Hf<sub>4</sub>P<sub>2</sub>SeS<sub>3</sub>Cl<sub>2</sub>, atomically thin sheet; DFT (PBE) (remark: doubtful: it includes the strain energy of another functional's geometry); E<sub>mix</sub> (reference: Hf<sub>2</sub>PS<sub>2</sub>Cl and Hf<sub>2</sub>PSe<sub>2</sub>Cl sheets of the same type) 3.319 meV/atom